DFT results

[HSE] a-O-Te (33.3 at.% Te, balance O), N_i defect (remark: this method failed its lab check; a learned potential made the glass): standard deviation of the thermodynamic transition level ε(+1/0) with respect to the VBM, over sites = 0.26 eV, standard deviation of the thermodynamic transition level ε(0/-1) with respect to the VBM, over sites = 0.38 eV, standard deviation of the thermodynamic transition level ε(-2/-3) with respect to the VBM, over sites = 0.21 eV, standard deviation of the thermodynamic transition level ε(+1/-1) with respect to the VBM, over sites = 0.20 eV, standard deviation of the thermodynamic transition level ε(-1/-3) with respect to the VBM, over sites = 0.22 eV, standard deviation of the thermodynamic transition level ε(0/-3) with respect to the VBM, over sites = 0.16 eV
[HSE] a-O-Hf (33.3 at.% Hf, balance O), N_O defect (remark: this method failed its lab check; a learned potential made the glass): standard deviation of the thermodynamic transition level ε(+1/0) with respect to the VBM, over sites = 0.44 eV, standard deviation of the thermodynamic transition level ε(0/-1) with respect to the VBM, over sites = 0.34 eV, standard deviation of the thermodynamic transition level ε(+1/-1) with respect to the VBM, over sites = 0.35 eV
[HSE] a-Si-N-O (40 at.% N and 20 at.% O, balance Si), Cd_Si defect (remark: this method failed its lab check in oxides; a learned potential made the glass; the carrier often lies away from the defect): standard deviation of the thermodynamic transition level ε(0/-2) with respect to the VBM, over sites = 0.46 eV
[HSE] a-O-Ga (40 at.% Ga, balance O), P_Ga defect (remark: this method failed its lab check; a learned potential made the glass; often metastable): standard deviation of the thermodynamic transition level ε(0/-1) with respect to the VBM, over sites = 0.34 eV